Computed values

Sc4InSnC2(11-20) slab [P-6m2, #187], slab thickness = 8.3 Å / r2SCAN+SOC / density of electronic states g(E) within roughly 0.2 eV on either side of the Fermi level 0.422 states/eV per atom